Simulation summary

(010) Pt5NiGe3Si surface in Amm2, 6.9-Å-thick slab; DFT-PBE (remark: doubtful: it includes the strain energy of another functional's geometry); surface energy: 1.14 J/m²
(11-20) InGaMgO4 surface in R3m, 8.4-Å-thick slab; DFT-PBEsol; surface energy: 1.24 J/m²
(010) MgCdZnO3 surface in Cm, 10.0-Å-thick slab; DFT-PBEsol; surface energy: 1.04 J/m²
(11-20) Be2YNbSi2 surface in P-3m1, 7.5-Å-thick slab; DFT-PBE; surface energy: 1.66 J/m²